Calculations on a (11-20) slab of indium gallium aluminum antimonide InGa2AlSb4 [#160] (6.6 Å slab) with r2SCAN yield a mean distance to the nearest neighbour of 2.675 Å, a distance between the film's outermost nuclei of 5.224 Å and a shortest distance between two atoms of 2.633 Å.

Calculations on the intermetallic TiWRh2 (110) surface [#123] (3.9 Å slab) with PBEsol yield a mean distance to the nearest neighbour of 2.516 Å, a distance between the film's outermost nuclei of 2.374 Å and a shortest distance between two atoms of 2.488 Å.

With PBE+D3(BJ), we obtain for an isolated sheet of In2TeSe [#160] (layer count 1) a mean distance to the nearest neighbour of 2.747 Å, a height between the outermost atoms of 5.485 Å and a lattice constant a of 4.156 Å.

With r2SCAN, we obtain for the (0001) surface of ScInO3 [R-3] (14.3 Å film) a mean distance to the nearest neighbour of 2.069 Å, a distance between the film's outermost nuclei of 12.34 Å and a shortest distance between two atoms of 1.987 Å.

Calculations on an isolated sheet of Mo2S3Se [#12] (2L) with PBE+D3(BJ) yield a mean distance to the nearest neighbour of 2.420 Å, a height between the outermost atoms of 9.472 Å and a mean spacing of the layers of 6.082 Å.

Calculations on a (010) slab of nickel silicide NiSi [#59] (8.2 Å slab) with PBE yield a mean distance to the nearest neighbour of 2.321 Å, a distance between the film's outermost nuclei of 6.533 Å and a shortest distance between two atoms of 2.284 Å.

With PBEsol, we obtain for a (10-10) slab of manganese cobalt sulfide MnCoS2 [#164] (11.3 Å slab) a mean distance to the nearest neighbour of 2.239 Å, a distance between the film's outermost nuclei of 10.26 Å and a shortest distance between two atoms of 2.179 Å.

Calculations on the Sb4Se3Te3 (010) surface [#12] (8.3 Å slab) with PBE yield a mean distance to the nearest neighbour of 2.690 Å, a distance between the film's outermost nuclei of 9.176 Å and a shortest distance between two atoms of 2.582 Å.